1. Al2 Hf1 Ti3 W2 (Pn-3m): GGA-PBEsol net spin moment 0.0 Bohr magnetons per atom
2. Hf2 O1(11-21) slab (P-31m): GGA-PBEsol work function 3.7 eV
3. Ga1 In2 Mg5(112) slab (I4/mcm): r²SCAN (remark: perhaps lowered by a distortion) E_surf 0.6 J/m^2
4. As10 Os2 P2 Ru2 Th1 (C2/m), temperature: 300: r²SCAN c-axis phonon thermal conductivity κ_ph at room temperature (Boltzmann transport equation, r²SCAN meta-GGA) 5.19 W m⁻¹ K⁻¹
5. Mg3Au4Zn (P4/mmm): r²SCAN net spin moment 0.0 Bohr magnetons per atom
6. Li2VO2F (P63/mmc): r²SCAN+U E_form -2.7 eV per atom
7. Au1 Sb1 Te1 (P-1): r²SCAN+rVV10 bulk modulus B 35 GPa
8. Cs2 Hf2 K1 Mo2 N8 Rb1 (P2_1): HSE mean atomic volume 20 Å³/atom
9. N1 Zr1 (P6_3/mmc): r²SCAN shear modulus μ 159 GPa, Young's modulus (Y) 395 GPa; vs measured: N1 Zr1 (NaCl type, Fm-3m): shear modulus 159 GPa; N1 Zr1 (cubic, Fm-3m): Young's modulus 500 GPa
10. Li2 N4 Zr3 (R-3m): r²SCAN E_form -1.6 eV per atom
11. Ba11 In1 Sb9 (Iba2), temperature: 300: Boltzmann equation in PET-MAD, on a structure that the potential relaxed and DFT didn't ratio of coherences' conductivity κ_C to total lattice thermal conductivity at room temperature (Boltzmann equation, machine-learned force field) 41.49 %, fraction of the scattering of heat-carrying phonons arising from four-phonon (4ph) processes at room temperature in a Boltzmann transport calculation with a machine learning interatomic potential (MLIP) 7.1 %, phonon mean-free-path at a normalised accumulated thermal conductivity of 0.5 at room temperature (Peierls–Boltzmann equation, ML interatomic potential) 20.2 nm, lattice thermal conductivity along the a axis at room temperature from the Boltzmann transport equation with a machine learning interatomic potential 0.43 W m⁻¹ K⁻¹, MLIP-BTE κ_l ∥ b at room temperature 0.39 W m⁻¹ K⁻¹, κ_L along c at room temperature (MLIP-BTE) 0.47 W m⁻¹ K⁻¹
12. Ru5Os4Ga3Al3Si9 (P-1): r²SCAN bulk modulus B 207 GPa
13. Fe1 H6 Li1 Y1 (F-43m), temperature: 300: Boltzmann equation in r²SCAN mean phonon thermal conductivity at room temperature calculated with the r2SCAN functional 4.15 W m⁻¹ K⁻¹, minimum over directions of the lattice thermal conductivity κ_l at room temperature from r2SCAN Boltzmann transport 4.15 W m⁻¹ K⁻¹, ratio of κ_L in the most conductive direction to that in the least conductive at room temperature (Boltzmann transport, r²SCAN) 1.00, mean phonon Γ/ω (r2SCAN, 300 K) 4.7 %, r2SCAN BTE coherent share of κ_lat at room temperature 5.00 %
14. Ca3 In1 La1 O4 (I4mm): r²SCAN shear modulus μ 58 GPa, Young's modulus (Y) 144 GPa
15. As4 O6 S6(01-15) slab (R-3m): r²SCAN+rVV10 E_surf 0.1 J/m^2
16. NaNbN2 (R-3m), no spin: r²SCAN E_form -1.0 eV per atom
17. Bi1 S4 Tl1 (Ibca), temperature: 900, bands: hse06, doping: 19: Boltzmann transport at a constant relaxation time (r²SCAN's bands fitted to HSE06's, with spin-orbit coupling) thermoelectric power from the band structure alone for 10¹⁹ electrons/cm³ at 900 K -366 μV/K, transport effective mass at an electron density of 10¹⁹ cm⁻³ and 900 K 0.48 m_e, electron Fermi-surface complexity factor (carrier density 10¹⁹ cm⁻³, T = 900 K) 2.2, power factor S²σ at optimal electron doping at 900 K for a relaxation time of 10 fs 26.9 μW/(cm K²), maximum n-type power factor along the best axis at 900 K (τ = 10 fs) 31.6 μW/(cm K²), n-type PF_best/PF_worst at 900 K and the optimal doping for the best axis 1.4
18. Sb1 Sc1 Te1 (P4/nmm): r²SCAN+rVV10 net spin moment 0.0 Bohr magnetons per atom
19. Ac1 O6 Ta2(001) slab (P4/mmm): r²SCAN+rVV10 E_surf 1.4 J/m^2
20. Cd2Sb2O4IBr (Pm): r²SCAN+rVV10 mean atomic volume 20 Å³/atom
21. Sr3Ca2YAlSn5O18 (P21/m), gap: HSE06, wavelength: 589, thickness: 500: r²SCAN with independent particles and HSE06's gap polarization anisotropy of the absorption onset 0.16 eV, absorption coefficient at 589 nm 0.00 per μm, maximum theoretical power conversion efficiency (PCE) of a solar absorber layer 500 nm thick 0.0 %, independent-particle electronic dielectric constant 3.68, Abbe number V_d 42.0
22. Au3 Cu1 Si2 Te8 Zn2 (P-4): HSE mean atomic volume 29 Å³/atom
23. LiAlGe5 (C2): r²SCAN+rVV10 E_form -0.1 eV per atom
24. K2 Na1 S3 Sb1 Se1 (Cmc2_1): DD-r²SCANH with spin-orbit coupling theoretical energy gap 3.6 eV